DFT results

formula & symmetry & method & result \\
\hline
Ba₂HfOS₃ & Immm & r²SCAN & electron density of states mass 0.75 m_e; effective density of conduction states at 300 K 1.6e+19 per cm³; distance to the next conduction band 0.55 eV; hole mass 0.85 m_e; hole density of states mass 0.98 m_e; effective density of valence states at 300 K 2.4e+19 per cm³ \\
C₁₀H₁₆N₆NiO₆ & P2₁/c & r2SCAN+rVV10 & net moment 0.05 μB per atom \\
MgHf₄Ru₅ intermetallic & P4/mmm & r²SCAN & electrons per atom (filled shells, Hf 5d) 2.9; band centre from the Fermi level (filled shells, Hf 5d) -2.63 eV; electrons per atom (filled shells, Ru 4d) 7.5; band centre from the Fermi level (filled shells, Ru 4d) -2.20 eV \\
C₁₉H₁₀AuClF₄NPS & P1̄ & r2SCAN+rVV10 & nearest neighbours (H–C) 1.08 Å; nearest neighbours (N–C) 1.30 Å; nearest neighbours (C–F) 1.33 Å; nearest neighbours (C–C) 1.38 Å; nearest neighbours (C–S) 1.72 Å; nearest neighbours (C–P) 1.81 Å \\
Rb₂TlNpBr₆ (rubidium thallium neptunium bromide) & P2₁/c & r2SCAN+U & energy above hull 22 meV/atom; density 4.56 g/cm³ \\
NbVWMo2 & P21/m & r²SCAN & quadrupole coupling size (V) 0.376 MHz; highest NQR line (V) 0.080 MHz; field gradient Vzz (W) 3.94 ×10²¹ V/m²; field gradient's asymmetry (W) 0.59 \\
barium hexafluoroarsenate & P1̄ & r2SCAN+rVV10 shifted to the HSE06 gap & refractive index at 589 nm (at 53° from b) 1.47; refractive index at 589 nm (at 35° from a) 1.48; refractive index at 589 nm (at 42° from c) 1.49 \\
B2 ScAl & Pm-3m & r²SCAN & volume 19.1 Å³ per atom \\
SrLaPdAu intermetallic & Amm2 & r²SCAN & interband ε2 (3 eV) 8.5; interband ε2 (5 eV) 5.6 \\
C26H32B2N2P2 & P-1 & r2SCAN+rVV10 & field gradient Vzz (N) -9.44 ×10²¹ V/m²; field gradient's asymmetry (N) 0.24; quadrupole coupling size (N) 4.67 MHz; highest NQR line (N) 3.78 MHz \\
MnTa₂Te₆ (manganese tantalum telluride) & C2/m & r2SCAN+rVV10 & largest spin moment within a sphere 3.51 μB \\
CaCu₂F₈ (calcium copper fluoride) & I422 & r²SCAN & field gradient Vzz (Ca) 0.35 ×10²¹ V/m²; field gradient's asymmetry (Ca) 0.00; quadrupole coupling size (Ca) 0.341 MHz; highest NQR line (Ca) 0.073 MHz; field gradient Vzz (Cu) -24.2 ×10²¹ V/m²; field gradient's asymmetry (Cu) 0.03 \\